Simulation summary

We ran r2SCAN-D4//ωB97X-D3(BJ) on the gas-phase ion-pair formation e⁻ + SF2Cl → SF2⁺ + Cl⁻ + e⁻ (remark: not checked against measurements) and found that its thermochemical threshold energy at 0 K is 7.79 eV.

We ran B2GP-PLYP-D3(BJ)//ωB97X-D3(BJ) on the gas-phase dissociative ionization e⁻ + Fe(CO)3(N2) → Fe(CO)2(N2)⁺ + CO + 2 e⁻ (remark: not checked against measurements; spin-contaminated) and found that its thermochemical threshold energy at 0 K is 8.05 eV.